DFT-HSE06 gives a Ni substitutional on Co (NiCo) in RuCo2PtAl4 intermetallic in C2/m, monoclinic (1 in 8) a N(E) within ~0.4 eV of EF of 0.197 states/eV per atom.
DFT-HSE06 gives La2ScPd4Sb3 (lanthanum scandium palladium antimonide) in P-4m2, tetragonal a N(E) within ~0.4 eV of EF of 0.378 states/eV per atom, a G_VRH of 22.42 GPa, an E_Hill of 62.26 GPa, a C11 of 136.2 GPa, a C12 of 61.44 GPa and a C13 of 77.80 GPa.